DFT results

Zr₂GaSb₃ (P4̄m2, no. 115) was studied in r²SCAN, where its shear modulus equals 67.4 GPa, its Young's modulus equals 164 GPa, its Poisson ratio equals 0.22, its density equals 7.57 g/cm³, its hydrostatic bulk modulus equals 97.4 GPa and its universal anisotropy index equals 0.20.

Pd₉Zn₂Bi (P4/mmm, no. 123) was studied in r²SCAN, where its shear modulus equals 36.7 GPa, its Young's modulus equals 102 GPa, its Poisson ratio equals 0.39, its density equals 11.6 g/cm³, its hydrostatic bulk modulus equals 159 GPa and its universal anisotropy index equals 1.9.